Calculated properties

At the hybrid DFT (HSE06) level, SnPb6Si (P3m1) shows a c33 of 63.02 GPa, a c44 of 12.71 GPa, a ν_VRH of 0.319, a longitudinal sound speed in the polycrystalline material of 2.625 km s⁻¹, an aggregate shear-wave velocity VS of 1.354 km s⁻¹ and a Debye temperature (elastic) of 134.6 K.

At the DFT-PBEsol level, InLiAg2Br2Cl4 (P1) shows an ε(0) of 9.1.

At the TASK level, CuScOTe (P4/nmm) shows a calculated electronic band gap of 1.08 eV.

At the DFT-PBEsol level, zinc-blende SiGe (biaxially strained by -1.2% in the (110) plane) shows an average volume per atom of 20.9 Å³ per atom.